Computed values

ScZr3 (P4/mmm)
functional: r²SCAN-L
density of states within about 0.2 eV of the Fermi level: 1.530 states/eV per atom
mean Fermi velocity: 2.393 10⁵ m/s

SnSiS2Se2 (C2)
functional: PBEsol
lowest optical phonon at the zone centre (negative if imaginary): 49.28 cm⁻¹
mean electronic relative permittivity: 6.770
mean lattice thermal conductivity at 300 K: 2.151 W/(m K)
mean lattice thermal conductivity at 300 K with a single isotope of each element: 2.187 W/(m K)
long-wavelength refractive index (mean over directions): 2.602